Computed values

We ran r²SCAN on a V_O filled by one H in amorphous Ga-Zn-O, Ga:Zn = 2:1 (Ga–H–Ga bridge in charge state -1, bonds of 1.72 and 1.73 Å, min. H···O separation 2.73 Å) (remark: a learned potential made the glass; this method's wavenumbers just missed their lab check) and found that its maximum harmonic vibrational wavenumber of H is 1526 1/cm and its Bader net charge on hydrogen is -0.46 e.
When H interstitial in amorphous In-Ga-Zn-O (In:Ga:Zn = 2:1:1) (In–H–In bridge in charge state -1, bonds of 1.78 and 2.28 Å, min. H···O separation 2.47 Å) is calculated with r²SCAN (remark: a learned potential made the glass; this method's wavenumbers just missed their lab check), the maximum harmonic vibrational wavenumber of H is 1556 1/cm and the Bader net charge on hydrogen is -0.42 e.